Simulation summary

crystal & space group & method & result \\
\hline
HfTi2Al5 & I4/mmm & r²SCAN & average Bader charge of Hf 0.71 e; average Bader charge of Ti 0.76 e; average Bader charge of Al -0.45 e \\
triclinic C₁₅H₁₉CuN₃O₂ & P1̄, No. 2 & r2SCAN+rVV10 & average Bader charge of N -1.01 e; average Bader charge of H 0.04 e; average Bader charge of Cu 1.09 e; average Bader charge of C 0.20 e; average Bader charge of O -0.90 e \\
hexagonal intermetallic CaCu₂Zn₃ & P6/mmm, No. 191 & r²SCAN & average Bader charge of Ca 1.39 e; average Bader charge of Cu -0.42 e; average Bader charge of Zn -0.18 e \\
tetragonal intermetallic Ti₂VCo & P4/mmm, No. 123 & r²SCAN & average Bader charge of Ti 1.03 e; average Bader charge of V -0.56 e; average Bader charge of Co -1.50 e \\
orthorhombic intermetallic Sm₅Rh₄ & Pnma, No. 62 & r²SCAN & average Bader charge of Sm 1.34 e; average Bader charge of Rh -1.67 e \\
TiPt6Cu3 & P21/m & r²SCAN & average Bader charge of Ti 1.67 e; average Bader charge of Pt -0.47 e; average Bader charge of Cu 0.38 e \\
Na4La3BiS8 & R-3m & r2SCAN+rVV10 & average Bader charge of Na 0.86 e; average Bader charge of La 1.90 e; average Bader charge of Bi 1.38 e; average Bader charge of S -1.32 e \\
monoclinic silver copper fluoride (AgCuF₃) & C2/m, No. 12 & r2SCAN+U & average Bader charge of Ag 0.79 e; average Bader charge of Cu 1.43 e; average Bader charge of F -0.74 e \\
Rb2EuP4O12 & I-4 & r²SCAN & average Bader charge of Rb 0.90 e; average Bader charge of Eu 1.71 e; average Bader charge of P 3.85 e; average Bader charge of O -1.57 e \\
orthorhombic NaYbGeO₄ & Pnma, No. 62 & r²SCAN & average Bader charge of Na 0.88 e; average Bader charge of Yb 2.22 e; average Bader charge of Ge 2.41 e; average Bader charge of O -1.38 e \\
rhombohedral Ag₃AsO₄ (trisilver arsenate) & R3c, No. 161 & r²SCAN & average Bader charge of Ag 0.66 e; average Bader charge of As 2.76 e; average Bader charge of O -1.18 e \\
orthorhombic Rb₂TeSe₂ & Imm2, No. 44 & r2SCAN+rVV10 & average Bader charge of Rb 0.79 e; average Bader charge of Te 0.24 e; average Bader charge of Se -0.90 e \\
Ba3Zn3Bi & P63/m & r²SCAN & average Bader charge of Ba 1.17 e; average Bader charge of Zn -0.54 e; average Bader charge of Bi -1.89 e \\
Eu2FeH6 & Fm-3m & r²SCAN & average Bader charge of Eu 1.44 e; average Bader charge of Fe 0.39 e; average Bader charge of H -0.55 e \\
Ca2Pt3Ga & R-3m & r²SCAN & average Bader charge of Ca 1.38 e; average Bader charge of Pt -1.05 e; average Bader charge of Ga 0.39 e \\
hexagonal Pt₂SbTe₂ & P6₃/mmc, No. 194 & r2SCAN+rVV10 & average Bader charge of Pt -0.60 e; average Bader charge of Sb 0.76 e; average Bader charge of Te 0.23 e \\